Within VASP (PBEsol), Ge:Ga ([Ga] = 10^20 cm⁻³) grown at 700 °C (remark: in holes, at the solubility limit) is found to have a log10 of the doping limit per cm³ of 20.83.
Within our DFT code (r2SCAN), ZnTe, doped with 10^17.8 cm⁻³ As, grown at 1000 °C with anion share 0.2 (remark: in holes, at the solubility limit) is found to have a log10 of the doping limit per cm³ of 20.50.
Al-doped 4H-SiC (10^18.65 cm⁻³) grown at 1700 °C with an anion share of 1 was studied in HSE06 defect energies in mass action (remark: in holes, at the solubility limit), where its log10 of the doping limit per cm³ equals 18.47.
GaAs:Be ([Be] = 10^18.45 cm⁻³, growth temperature 830 °C, anion share 0.4) was studied in VASP (PBEsol with hybrid band edges) (remark: in holes, at the solubility limit), where its log10 of the doping limit per cm³ equals 19.88.
Within VASP (PBEsol), GaAs:Zn ([Zn] = 10^20.46 cm⁻³, growth temperature 900 °C, anion share 0.72) (remark: in holes, at the solubility limit) is found to have a log10 of the doping limit per cm³ of 20.85.
Within our DFT code (r2SCAN), WS2:As ([As] = 10^19.5 cm⁻³, growth temperature 1100 °C, anion share 0.85) (remark: in holes, at the solubility limit) is found to have a log10 of the doping limit per cm³ of 16.41.
Within HSE (33% exact exchange) defect energies in mass action, SnSe:Na ([Na] = 10^19.5 cm⁻³, growth temperature 500 °C, anion share 1) (remark: in holes, at the solubility limit) is found to have a log10 of the doping limit per cm³ of 19.62.
GaSe co-doped with 10^17.55 cm⁻³ Cd and 10^20.5 cm⁻³ Te and grown at 800 °C with an anion share of 1 was studied in VASP (PBEsol) (remark: in holes, at the solubility limit), where its log10 of the doping limit per cm³ equals 17.94.